r²SCAN+U+rVV10 predicts that Cu7O8 (C2/m, #12) has a magnetic moment per atom of 0.01 μB/atom.
r²SCAN+rVV10 predicts that a (001)-oriented surface of C4CePa3 (P4/mmm, #123) has a surface formation energy of 1.25 J m-2.